Pt3Zn2O8 (space group C2/m) by r²SCAN -> net magnetic moment μ 0.0 μ_B/atom
antifluorite Li2S (space group Fm-3m) by r²SCAN -> net magnetic moment μ 0.0 μ_B/atom
Mg2NaK3Si2O8 (space group P-4) by r2SCAN+rVV10 -> net magnetic moment μ 0.0 μ_B/atom
CoKO2 (space group R-3m) by r2SCAN+U -> net magnetic moment μ 0.0 μ_B/atom
ScHf3Ni2 (space group Fd-3m) by r²SCAN -> net magnetic moment μ 0.0 μ_B/atom
BiLa6S7 (space group R3) by r²SCAN -> net magnetic moment μ 0.0 μ_B/atom
Ni5Si3 (space group Pbam) by r²SCAN -> net magnetic moment μ 0.0 μ_B/atom
Mn2NiSe4 (space group Fd-3m) by r²SCAN -> net magnetic moment μ 0.9 μ_B/atom